We ran detailed balance with unit sticking on RPBE//rev-vdW-DF2 on adsorbed RhF₃ on Al/Rh-terminated RhAl(110) (remark: the same calculation in rev-vdW-DF2 missed its lab check on binding energies; some starts fell apart, so it may be short-lived) and found that its log10 of the desorption rate constant in s⁻¹ at 200 °C is -22.5, its log10 of the desorption rate constant in s⁻¹ at 300 °C is -15.4 and its log10 of the desorption rate constant in s⁻¹ at 400 °C is -10.5.
We ran r2SCAN on r2SCAN+rVV10 geometries on intact adsorbed ZrI4 on hydroxylated α-Al2O3(0001), with 15.3 bridging OH per nm² (coverage 0.73 per nm²) and found that its adsorbate-induced vacuum level shift relative to the adsorbate-free surface is 2.07 eV.